optB88-vdW//rev-vdW-DF2 gives the reaction Al(N(CH3)2)3* → Al(N(CH3)2)2* + N(CH3)2* on Al-terminated RuAl(100) precovered with 2.5 (Cp) per nm² (1.61 nm² cell) (remark: the same calculation in rev-vdW-DF2 missed its lab check on clean surfaces' barriers; it binds differently on the clean surface) an energy of the transition state less that on the clean surface, both relative to the gas of 1.98 eV.

transition-state theory on HSE06-D3(BJ)//r2SCAN+rVV10 predicts that the reaction H(g) + NH2* → NH* + H2(g) (abstraction by a radical) at a surface Si atom on 3C-SiC(001)-2×1 with the rest of the surface covered by H (a neighbouring Si bears H, 1.52 nm² cell) (remark: r2SCAN+rVV10 missed its lab check on barriers) has a log10 of the rate of crossing the barrier in s⁻¹ (from the gas at 1 Torr, per free site, 1100 °C) of 3.4, a log10 of the rate of crossing the barrier in s⁻¹ (from the gas at 1 Torr, per free site, 1350 °C) of 3.6 and a log10 of the rate of crossing the barrier in s⁻¹ (from the gas at 1 Torr, per free site, 1600 °C) of 3.8.

r2SCAN on r2SCAN+rVV10 geometries predicts that a free-standing (001) film of 6 cation layers cut from antipolar orthorhombic (Pbca) HfO2 (indexed on a 10.0 × 5.2 × 5.0 Å cell, bare, doped with 1 Ti for Hf per 52 Å² cell, dopants in the outermost cation layer) (remark: the same calculation in r2SCAN+rVV10 missed its lab check) has a segregation energy from the film's middle (negative if favorable) of -1.047 eV per Ti.

ωB97X-D3(BJ) gives gaseous VCl3(NiPr2) (name: trichloro(diisopropylamido)vanadium) a highest Hirshfeld spin population on one Cl atom of 0.03 and a Hirshfeld spin population on the diisopropylamido ligand of -0.14.

RPBE//rev-vdW-DF2 predicts that the reaction OC(O)CC(O)O* → CC(O)O* + CO2* on Ir(100) has an activation barrier from the adsorbed reactant of 1.05 eV.

PW6B95-D3(BJ)//ωB97X-D3(BJ) gives the metathesis reaction SnH2Cl2 + BH3 → SnH3Cl + BH2Cl in the gas phase (remark: not checked against measurements) an activation enthalpy at 298 K (from separated reactants, singlet path) of -10.2 kJ/mol.

LAK on r2SCAN geometries gives a Zn atom (bonded to 4 O; 3.83 Å from the defect) at interstitial H (charge +1; as a hydroxyl; nearest metals Zn at 2.4 Å, Ga at 2.6 Å, Zn at 2.6 Å, Zn at 2.7 Å and In at 2.8 Å) in amorphous multicomponent oxide with In, Ga and Zn cations in a mole ratio of 5:1:6 (remark: such values missed their lab check; a learned potential made the glass) a quadrupole coupling C_Q of ⁶⁷Zn of 10.0 MHz.

r2SCAN+rVV10 predicts that the ligand transfer F* + GaCl3 → Cl* + GaFCl2, which hands Cl to a top Si atom (originally bonded to 3 O and 1 F) on amorphous SiO2 with 4.1 F/nm² (1.45 nm² cell) (remark: not checked against measurements; one patch of a glass that a learned potential made; the surface is metastable, as it has a lower form) has an adsorption energy before reaction (negative if bound) of -0.69 eV, a reaction energy (from the separated reactants to the separated products) of 0.92 eV, a reaction energy (from the separated reactants to the adsorbed products, before desorption) of -0.11 eV and a desorption energy of the gaseous product of 1.03 eV.

rev-vdW-DF2 gives the reaction Ti(N(CH3)2)2Cl2* → Ti(CH3NCH2)(N(CH3)2)Cl2* + H* on Al-terminated Al3Ti(110) precovered with 7.1 CH3 per nm² (1.4 nm² cell) (remark: the layer has a lower arrangement that the search missed; the program warned about an electronic state; the search may have missed a lower arrangement of the layer; the layer is metastable) a C-H distance in the transition state (breaking bond) of 1.97 Å, a magnitude of the transition state's imaginary frequency (rigid slab) of 166 cm-1 and a zero-point correction to the forward barrier of -0.16 eV.

ωB97X-D3(BJ) gives the gas-phase protolysis Hf(N(CH3)2)3Cp + HI → Hf(N(CH3)2)3I + CpH an activation entropy at 298 K and 1 bar (from separated reactants, singlet path) of -156.0 J/(mol K) and a zero-point contribution to the activation enthalpy (from separated reactants, singlet path) of 15.2 kJ/mol.

LAK ΔSCF on r2SCAN geometries gives a Ga atom (neighbours O at 1.83, 1.85, 1.86 and 1.98 Å; nearest metal Zn at 3.01 Å; 3.7 Å from the defect) at interstitial H (charge +1; as a hydroxyl; nearest metals Ga at 2.4 Å, Zn at 2.4 Å, Ga at 3.0 Å, Zn at 3.1 Å and Zn at 3.5 Å) in amorphous Ga-Zn oxide (Ga:Zn = 1:1) (remark: not checked against measurements; a learned potential made the glass; without the cell's charged background, about 0.2 eV higher per unit of positive charge) a core-level Ga 2p binding-energy shift (relative to its element's mean in the defect-free film) of 0.29 eV.

HSE06 on r2SCAN geometries predicts that an O atom (bonded to 2 In and 2 Ga; 3.92 Å from the defect) at an O vacancy holding two H (charge +2; as one H on metal and a hydroxyl; the missing O was bonded to 3 In and 1 Ga; nearest metals Ga at 2.0 Å, In at 2.1 Å, In at 2.2 Å, In at 2.4 Å and In at 3.6 Å) in amorphous oxide of In and Ga in the atomic ratio 3:1 (remark: such values missed their lab check; a learned potential made the glass) has a quadrupole coupling C_Q of ¹⁷O of 1.01 MHz.

HSE06 on r2SCAN geometries predicts that an In atom (bonded to 6 O; 3.08 Å from the defect) at interstitial H (charge +1; as a hydroxyl; nearest metals Zn at 2.4 Å, In at 2.6 Å, In at 2.7 Å, In at 3.0 Å and In at 3.1 Å) in amorphous In-Zn oxide (In:Zn = 5:1) (remark: such values missed their lab check, which had only other elements; a learned potential made the glass) has a quadrupole coupling C_Q of ¹¹⁵In of -314 MHz.

r2SCAN-D4//ωB97X-D3(BJ) predicts that the gas-phase ion-pair formation e⁻ + ZrH(iPr)3 → ZrH(iPr)2⁺ (rearranged) + iPr⁻ + e⁻ (remark: not checked against measurements) has a thermochemical threshold energy at 0 K of 8.12 eV.

RPBE on r2SCAN geometries predicts that K_W in a-Ru46W28N26 (mean over sites) (remark: not checked against measurements; a learned potential made the glass; only 2 sites gave a value) has a substitution energy (against bulk K and bulk W) of 3.65 eV.

DD-RSH-CAM gives the Fe_i defect in normal spinel MgAl2O4 (remark: a lower state may be missing; this method missed its lab check on levels) a zero phonon line (electron capture at charge +3) of 5.46 eV, a relaxation energy (electron capture at charge +3) of 1.51 eV, a mean phonon energy (electron capture at charge +3) of 74 meV, a classical barrier to nonradiative capture (electron capture at charge +3) of 2.57 eV, an emission peak if radiative (electron capture at charge +3) of 3.94 eV and an emission width at 300 K (electron capture at charge +3) of 0.84 eV.

ωB97M-V//ωB97X-D3(BJ) predicts that the gas-phase dissociative ionization e⁻ + AlCl2(SMe) → AlCl2 + SMe⁺ (rearranged) + 2 e⁻ (remark: not checked against measurements) has a thermochemical threshold energy at 0 K of 11.69 eV.

binary-encounter-Bethe (BEB) theory on G0W0 levels//ωB97X-D3(BJ) predicts that gaseous MoCpH(CO)2 (name: dicarbonyl(cyclopentadienyl)hydridomolybdenum) (remark: not checked against measurements; a ground state's spin is unsure) has a total electron-impact ionization cross section at 8 eV of 0.251 Å², a total electron-impact ionization cross section at 10 eV of 1.15 Å², a total electron-impact ionization cross section at 12 eV of 2.63 Å², a total electron-impact ionization cross section at 15 eV of 5.03 Å², a total electron-impact ionization cross section at 20 eV of 10.2 Å² and a total electron-impact ionization cross section at 30 eV of 17.6 Å².

DFT-r2SCAN gives the (C_Ge + S_Ge) complex in diamond-cubic Ge (Fd-3m) (at the measured lattice, charge 0) a Bader charge of Ge (mean over 3 atoms 2.7 Å from the defect's centre) of 0.46 e, a Bader charge of Ge (mean over 3 atoms 3.3 Å from the defect's centre) of 0.25 e, a Bader charge of Ge (mean over 2 atoms 4.0 Å from the defect's centre) of -0.01 e, a Bader charge of Ge (mean over 3 atoms 4.9 Å from the defect's centre) of 0.00 e, a Bader charge of Ge (mean over 3 atoms 5.3 Å from the defect's centre) of 0.00 e and a Bader charge of Ge (mean over 2 atoms 5.6 Å from the defect's centre) of -0.01 e.

RPBE//rev-vdW-DF2 gives the reaction Cu(P(CH3)3)(Cp)* → Cu(cyclo[CCHCHCHCH])(P(CH3)3)* + H* on Al-terminated θ-CuAl2(001) precovered with 6.6 CH3 per nm² (1.83 nm² cell) (remark: the layer rearranges into a higher form than its reference, and a lower one may exist; it binds differently on the clean surface) an energy of the transition state less that on the clean surface, both relative to the gas of 2.46 eV.

ωB97M-V/SMD//B3LYP-D4 gives the aqueous Si(OH)F2-OSiH3 + H2F3⁻ reaction (Si–O cleavage, SiO2 cluster model) (3 further explicit waters, etchant at 1 mol/L, associative path) (remark: this method missed its lab check) a Gibbs energy of the first intermediate relative to the separated reactants (adduct, 25 °C) of -4.4 kJ/mol.

DFT-r2SCAN predicts that Nb (Im-3m) (in shear on (112) along [11-1], other stresses relaxed) (remark: the structure may change to another form before the highest stress) has a volume change (at 8.8% shear strain) of 0.1 %, a volume change (at 10.5% shear strain) of 0.2 %, a volume change (at 14% shear strain) of 0.4 %, a volume change (at 17.5% shear strain) of 0.7 %, a volume change (at 21% shear strain) of 1.1 % and a volume change (at 24.5% shear strain) of 1.5 %.

r2SCAN on r2SCAN+rVV10 geometries predicts that a surface N atom (bonded to 4 Ta, and to Si of the adsorbate; 0.2 Å above the adsorbate-free surface's top heavy atom) beside intact adsorbed trisilylamine on clean (100) facet of the cubic polymorph of TaN (distorted structure) (coverage 0.65 per nm²) (remark: the thin slab distorts; the surface is metastable, as it has a lower form; at best metastable, as a reacted form is lower; a bond of the surface opens) has a Bader charge of N (ground state) of -1.85 e and a Bader charge of N (with the core hole, counting its charge) of -1.54 e.

HSE06-D3//r2SCAN+rVV10 gives Ru(EtCp)2 adsorbed on bare MgO(100) (coverage 0.71 per nm², intact) (remark: not checked against measurements) an adsorption energy (negative if bound) of -1.25 eV.